Computed values

Calculations on C on O's site next to Mg on Zr's site in monoclinic ZrO2 in P21/c (charge -1, spin 1/2, on the O site with 3 Zr at a mean 2.09 Å, about C1 symmetry, nucleus: Zr with 6 O at 2.05 to 2.29 Å and 1 C at 2.61 Å, 2.61 Å from the atom with the most spin) with DFT-HSE06 (remark: this charge is never the stable one; the isotropic part is numerically unsure by about 3 MHz; the isotropic part lacks core polarization) yield a principal ⁹¹Zr hyperfine value (smallest in size) of -56.2 MHz, a principal ⁹¹Zr hyperfine value (middle in size) of -57.4 MHz and a principal ⁹¹Zr hyperfine value (largest in size) of -85.0 MHz.
With DFT-HSE06, we obtain for the Y<sub>Zr</sub>-P<sub>Si</sub> associate in zircon-type ZrSiO<sub>4</sub> (charge +1, spin 1/2, about Cs symmetry, nucleus: Zr with 8 O at 2.06 to 2.28 Å, 2.28 Å from the atom with the most spin) (remark: the isotropic part is numerically unsure by about 3 MHz; the isotropic part lacks core polarization) a principal ⁹¹Zr hyperfine value (smallest in size) of 6.17 MHz, a principal ⁹¹Zr hyperfine value (middle in size) of 6.60 MHz and a principal ⁹¹Zr hyperfine value (largest in size) of 7.51 MHz.
Calculations on the Ta<sub>Hf</sub>-Al<sub>Zr</sub> associate in hafnium zirconate in Pc (polar orthorhombic phase, Hf and Zr in alternate (001) planes, charge -1, spin 1/2, about C1 symmetry, nucleus: Zr with 7 O at 2.05 to 2.31 Å, 3.43 Å from the atom with the most spin) with DFT-HSE06 (remark: hardly checked against measurements for such a metal; the isotropic part is numerically unsure by about 3 MHz; the isotropic part lacks core polarization) yield a principal ⁹¹Zr hyperfine value (smallest in size) of -2.78 MHz, a principal ⁹¹Zr hyperfine value (middle in size) of -3.52 MHz and a principal ⁹¹Zr hyperfine value (largest in size) of -3.90 MHz.
With DFT-HSE06, we obtain for the point defect Zr<sub>Y</sub> in cubic yttrium(III) oxide (charge 0, spin 1/2, on the Y site with 6 O at a mean 2.28 Å, about C3 symmetry, nucleus: Zr with 6 O at 2.17 to 2.25 Å, part of the defect and with the most spin) (remark: hardly checked against measurements for such a metal; much of the isotropic part may be the PAW potential's error; the isotropic part is numerically unsure by about 3 MHz; the orbital term is left out, and may be large; the isotropic part lacks core polarization) a principal ⁹¹Zr hyperfine value (smallest in size) of -48.2 MHz, a principal ⁹¹Zr hyperfine value (middle in size) of -48.2 MHz and a principal ⁹¹Zr hyperfine value (largest in size) of -78.6 MHz.